Computed values

Crystal	Space group	Case	Theory	Remark	Result
SrAuAg (110)	Pnma	film 7.9 angstroms in thickness	PET-OMat-S (machine-learned potential)	-	specific surface energy 0.64 J/m^2
Ga3N2P (11-20)	P3m1	film 10.2 angstroms in thickness	r2SCAN+D3(BJ)-ATM	-	specific surface energy 0.79 J/m^2
LiNbO3-type MgTiO3	R3c	(11-20) surface, 5.1 Å film	HISS	-	IP 8.35 eV
Zr4PtAg	P4/mmm	substitutional Al impurity at the Pt site, substitution level 1/4	hybrid DFT (HSE06)	-	substitution energy E_sub 1.79 eV
BaAuAgGe2 (100)	I-4m2	film 4.6 angstroms in thickness	hybrid DFT (HSE06)	-	calculated Eg 0.00 eV
Hg3ZnSe2Te2 (11-20)	R3m	film 6.6 angstroms in thickness	hybrid DFT (HSE06)	doubtful: it includes the strain energy of another functional's geometry	specific surface energy 0.14 J/m^2
NbIr	P4/mmm	-	DFT (PBEsol)	-	mean density of states in a window of roughly ±0.4 eV centred on EF 0.819 states/eV per atom
HfPd5Al	P4/mmm	-	DFT (r2SCAN)	-	mean density of states in a window of roughly ±0.4 eV centred on EF 0.188 states/eV per atom
Mg2MnI6	-	neutral I vacancy in a sheet, 36-atom cell	DFT (r2SCAN)	-	total spin moment ms of the cell 19 μB; maximum local spin moment 4.519 μB
Mg5IrPd4	P4/mmm	substitutional Pt impurity at the Ir site, substitution level 1/4	SOGGA	doubtful: it includes the strain energy of another functional's geometry	substitution energy E_sub -1.26 eV
Sr5BiAs2	I4/mcm	-	r2SCAN+SOC	-	mean density of states in a window of roughly ±0.4 eV centred on EF 0.291 states/eV per atom
MnPt2Al	-	film with its surfaces parallel to the (110) planes, ~12 Å thick, outermost Al replaced by Ga	DFT (PBEsol)	-	calculated Eg 0.00 eV
ordered ReS1.5Se0.5	P-1	freestanding sheet, 1-layer-thick film	rev-vdW-DF2	-	E_form -0.55 eV atom⁻¹
W5MoIr5Cu	Pm	neutral Ir-on-W antisite (site 3 of 5), supercell of 24 atoms	DFT (r2SCAN)	-	mean density of states in a window of roughly ±0.4 eV centred on EF 0.583 states/eV per atom
Ba2ScBiO6	R-3	-	DFT (r2SCAN)	doubtful	directionally averaged hole effective mass (harmonic mean) 1.161 m_0
lanthanum dititanate	-	film with its surfaces parallel to the (110) planes, ~12 Å thick, indexed on the ordered crystal's axes, outermost O replaced by S	DFT (r2SCAN)	-	calculated Eg 3.42 eV
copper germanium telluride	Cm	substitutional W impurity at the Ge site, substitution level 1/5	hybrid DFT (HSE06)	doubtful: the average over energy may be far from the value at the Fermi level itself, and can even change the other way	mean density of states in a window of roughly ±0.4 eV centred on EF 0.081 states/eV per atom
SnSi4	Imm2	-	DFT (PBEsol)	-	E_form 0.08 eV atom⁻¹
SnGeSi2O8	P2/m	substitutional Sb impurity at the Sn site, substitution level 1/4	r2SCAN+SOC	doubtful: it includes the strain energy of another functional's geometry	substitution energy E_sub 3.07 eV
Pd5Ag2Bi	C2/m	neutral Pd-on-Bi antisite, 32 atoms per supercell, pure elements as reference	TM	doubtful: it includes the strain energy of another functional's geometry	formation enthalpy 1.39 eV
Hf2N2O (010)	P21/m	film 5.1 angstroms in thickness	hybrid DFT (HSE06)	-	specific surface energy 2.10 J/m^2
Sr2Zn3O5 (010)	Immm	film 4.2 angstroms in thickness	vdW-DF3-opt1	-	calculated Eg 1.80 eV
PtAu4 (101)	I4/m	film 6.9 angstroms in thickness	hybrid DFT (HSE06)	-	calculated Eg 0.00 eV
KAg3ZrSe3S	R3m	-	MACE-MPA-0+D3(BJ) (machine-learned potential)	-	maximum zone-centre phonon frequency ω_max of the modelled cell 390.3 cm⁻¹; ΔH_mix relative to KAg3ZrSe4 (P-43m) and KAg3ZrS4 (P-43m) -15.46 meV/atom
SrMgZn2	R-3m	-	MACE-MPA-0 (machine-learned potential)	-	lowest optical phonon frequency at Γ (imaginary shown as negative) 83.58 cm⁻¹
thoreaulite (Ta2SnO6)	-	substitutional Ga impurity at the Sn site, substitution level 1/4	DFT (r2SCAN)	doubtful	maximum local spin moment 0.187 μB
HfZrNb2Sn2	I4mm	(100) surface, 6.0 Å film	DFT (r2SCAN)	-	mean density of states in a window of roughly ±0.2 eV centred on EF 1.188 states/eV per atom
W2Rh3Co3	P-6m2	neutral Co vacancy, supercell of 24 atoms	DFT (PBEsol)	-	mean density of states in a window of roughly ±0.4 eV centred on EF 0.786 states/eV per atom; near-EF spin polarization -6.35 %; total spin moment ms of the cell 3.345 μB; maximum local spin moment 0.536 μB
ordered Ta0.6Nb0.4C	Immm	-	DFT-LDA	doubtful: it includes the strain energy of another functional's geometry	E_form -0.70 eV atom⁻¹
AgH3NBr	P21/m	substitutional Hg impurity at the Ag site, substitution level 1/8	DFT (PBEsol)	-	substitution energy E_sub 0.79 eV
LaNiO6At	P312	substitutional Zr impurity at the La site, substitution level 1/6	DFT (PBEsol)	-	substitution energy E_sub -0.09 eV
YPd3Au4 (100)	I4/mmm	film 4.1 angstroms in thickness	hybrid DFT (HSE06)	-	work function Φ 4.54 eV